Simulation summary

Calculations on MnFeCo2 (Imm2) (-2.4% biaxial strain in the (001) plane) with DFT (PBEsol) yield a density of states N(E) averaged over approximately E_F ± 0.2 eV of 1.061 states/eV per atom, a mean magnitude of the group velocity on the Fermi surface of 2.704 10⁵ m/s, a spin polarization around the Fermi energy of 14.98 %, a maximum local spin moment of 2.554 μB and a half-trace of the in-plane stress tensor (compression negative) of -11.44 GPa.

With DFT (PBEsol), we obtain for WMoS2Se2 (P-3m1) (-1% uniaxial strain along [1-100]) (remark: doubtful) a conduction-band effective mass of 0.65 m0.

Calculations on Au2Ag3Cu3 (P4mm) with PET-MAD-S 1.6 (machine-learned potential) yield a lowest optical-branch frequency at the BZ center (negative for an imaginary mode) of 71.50 cm-1.

Calculations on NbW2Mo (C2/m) (C2/m order with 67% unlike pairs) with PET-OMAD-S (machine-learned potential) yield a mean atomic volume of 16.0 Å3/atom.

Calculations on TiCrP (P-62m) with DFT (r2SCAN) yield a density of states N(E) averaged over approximately E_F ± 0.2 eV of 0.499 states/eV per atom.

With DFT (PBEsol), we obtain for ordered CdSe0.5Te0.5 (R3m) (-1.5% biaxial strain in the (0001) plane) (remark: without LO-TO splitting) a highest phonon wavenumber at q = 0 (without LO–TO splitting) of 179 cm-1.

With DFT (PBEsol), we obtain for galena (PbS) (Fm-3m) a calculated smallest direct gap of 0.199 eV. When it is measured, the smallest direct gap is 0.41 eV (rocksalt, 300 K, direct).

Calculations on Nb2W2SSe7 (P3m1) (at 8 GPa) with GFN1-xTB (tight binding) yield a density of states N(E) averaged over approximately E_F ± 0.4 eV of 0.563 states/eV per atom.

With DFT (r2SCAN), we obtain for HfSnO4 (R-3m) (at 8 GPa) a mean atomic volume of 10.5 Å3/atom.

With DFT (PBEsol), we obtain for wurtzite magnesium sulfide (P63mc) a calculated smallest direct gap of 3.252 eV.

With DFT (PBEsol), we obtain for ordered Ge0.25Si0.75 (R3m) (-2.4% uniaxial strain along [0001]) an a of 3.898 Å, a c lattice constant of 74.16 Å, a density ρ of 3.203 g/cm3, a mean nearest-neighbour (NN) spacing of 2.339 Å, a minimum first-shell distance around Si of 2.313 Å and a first-shell Si bond distance (max.) of 2.379 Å.

Calculations on Gd3Rh9Sn3Si2 (P-62m) with PBE+U yield an E_f of -0.83 eV/atom.